Computed values

BFHf in P3̄m1
functional: r2SCAN+rVV10, from the optical spectrum
ħω_p (Drude): 4.10 eV

AcLiSb₂Se in I4/mmm
functional: r2SCAN+rVV10, from the optical spectrum
ħω_p (Drude): 5.40 eV

SrIr2Ge2 in I4/mmm, wavelength: 532, thickness: 10
functional: PBEsol, from the optical spectrum
ħω_p (Drude): 3.98 eV

Be₅Pd in F4̄3m, wavelength: 633, thickness: 10
functional: r2SCAN, from the optical spectrum
ħω_p (Drude): 3.27 eV

PtCdSb in F-43m
functional: r2SCAN, from the optical spectrum
ħω_p (Drude): 6.14 eV

LiPt₂Zn in P4/mmm, wavelength: 633, thickness: 10
functional: r2SCAN, from the optical spectrum
ħω_p (Drude): 6.79 eV

Al₃Li₁₂Sn₂Zn₃ in R3m, wavelength: 800, thickness: 10
functional: PBEsol, from the optical spectrum
ħω_p (Drude): 5.06 eV

SiSrZn in P6₃/mmc
functional: r2SCAN, from the optical spectrum
ħω_p (Drude): 1.77 eV

CRe₂SiTh in Cmcm
functional: r2SCAN, from the optical spectrum
ħω_p (Drude): 3.05 eV

B₂C₂Y in P4/mbm
functional: r2SCAN+rVV10, from the optical spectrum
ħω_p (Drude): 5.23 eV

Sr2Zn3 in Cmcm, wavelength: 555, thickness: 10
functional: PBEsol, from the optical spectrum
ħω_p (Drude): 4.07 eV

Cu₂Mg₃Sn₃ in P3m1
functional: r2SCAN, from the optical spectrum
ħω_p (Drude): 5.57 eV

Au₂SnY in Fm3̄m, wavelength: 633, thickness: 10
functional: PBE, from the optical spectrum
ħω_p (Drude): 6.42 eV

Th3CTe in Cmcm
functional: r2SCAN, from the optical spectrum
ħω_p (Drude): 2.01 eV

Bi₂KTe₄ in P4/mmm
functional: r2SCAN, from the optical spectrum
ħω_p (Drude): 7.35 eV

Ge₂Pt₂Zn in P3̄m1
functional: r2SCAN, from the optical spectrum
ħω_p (Drude): 5.44 eV

BaFGe₂ in P4/nmm, wavelength: 633, thickness: 10
functional: PBEsol, from the optical spectrum
ħω_p (Drude): 4.82 eV

Li2Sb in Pmmn, wavelength: 555, thickness: 10
functional: PBEsol, from the optical spectrum
ħω_p (Drude): 5.27 eV

Ca₃PbSn₂ in Cmcm
functional: r2SCAN, from the optical spectrum
ħω_p (Drude): 2.99 eV

Na2MgHgSn2 in P4/mmm
functional: r2SCAN+rVV10, from the optical spectrum
ħω_p (Drude): 7.21 eV

NiPS in P2₁3
functional: r2SCAN, from the optical spectrum
ħω_p (Drude): 2.89 eV

Se₄Th₂Y in C2/m
functional: r2SCAN+rVV10, from the optical spectrum
ħω_p (Drude): 2.17 eV

Al₂Ge₃Mg in P2/m, wavelength: 300, thickness: 10
functional: PBEsol, from the optical spectrum
ħω_p (Drude): 9.98 eV

Ga₃Mg₅ in P3̄1m
functional: r2SCAN, from the optical spectrum
ħω_p (Drude): 5.97 eV